## Cu2InGaO4 in C2/m, no. 12, uniaxial [001] strain of -1%
r²SCAN results
electron effective mass: 0.47 m_0

## HfWO5 in I4mm, no. 107
r²SCAN results
electron effective mass: 0.48 m_0

## tetragonal BaTiO3 in P4mm, no. 99, +2.4% biaxial strain parallel to (110), zero out-of-plane strain
r²SCAN results
remark: doubtful
electron effective mass: 0.72 m_0
measured: BaTiO3 (P4mm): electron mass = 6.5 m_e (n-type)

## MgS in P63mc, no. 186, -2.25% biaxial strain parallel to (11-20), zero out-of-plane strain
GGA-PBEsol results
electron effective mass: 0.26 m_0

## orthorhombic tridymite (SiO2) in C2221, no. 20, uniaxial [100] strain of +1%
r²SCAN results
electron effective mass: 0.55 m_0
measured: SiO2 (amorphous): electron mass = 0.5 m_e (film, tunnelling effective mass, thermally grown thin oxide, Fowler-Nordheim tunnelling)

## InGaAl4N6 in Cm, no. 8, uniaxial [010] strain of -0.75%
GGA-PBEsol results
electron effective mass: 0.25 m_0

## KLaSn2O6 in I-42m, no. 121, under biaxial strain of -1.5% in the (001) plane
PBEsol+D3 results
electron effective mass: 0.30 m_0

## PbSrF4 in R-3m, no. 166
GGA-PBEsol results
electron effective mass: 0.59 m_0

## GaAlO3 in Cm, no. 8, uniaxial [001] strain of +1.5%
rev-vdW-DF2 results
electron effective mass: 0.32 m_0

## BaIn2SbP in P63mc, no. 186
GGA-PBE results
electron effective mass: 0.29 m_0

## SiC in P63/mmc, no. 194
PBE+D3(BJ) results
electron effective mass: 0.42 m_0
measured: SiC (alpha, wurtzite, P63mc): electron mass = 0.6 m_e (300 K)

## Cd2SnGeO6 in R3
GGA-PBEsol results
electron effective mass: 0.15 m_0

## Cd7S3Se2Te2 in Imm2, +0.5% biaxial strain in the (010) plane
PBE+D3(BJ) results
electron effective mass: 0.07 m_0

## LiNa2CuSe2 in P-6m2, no. 187
DFT-LDA results
electron effective mass: 0.09 m_0

## Ga5AlP6 in Cm, +1% biaxial strain in the (001) plane
GGA-PBEsol results
remark: doubtful
electron effective mass: 0.35 m_0

## Li2SrNb2O7 in I4/mmm
GGA-PBE results
electron effective mass: 0.42 m_0

## In2GaAlN4 in Cm, no. 8
GGA-PBE results
electron effective mass: 0.10 m_0

## LuInTa2O8 in P2, no. 3
rSCAN results
electron effective mass: 1.92 m_0

## AlNO4 in P63mc, no. 186
r²SCAN results
electron effective mass: 0.68 m_0

## Cs3NbO8 in I-42m, no. 121
DFT-LDA results
electron effective mass: 1.62 m_0

## LaCuSTe in P21/c, no. 14, under biaxial strain of +0.75% in the (010) plane
PBE+D3 results
electron effective mass: 0.27 m_0

## BaSrSb4O12 in P2/m, no. 10, uniaxial [100] strain of +0.75%
GGA-PBEsol results
electron effective mass: 0.41 m_0

## Y2InGaO6 in R3, no. 146, under 8 GPa pressure
GGA-PBEsol results
electron effective mass: 0.36 m_0

## Al2TeSe in R3m, no. 160
DFT-LDA results
electron effective mass: 0.34 m_0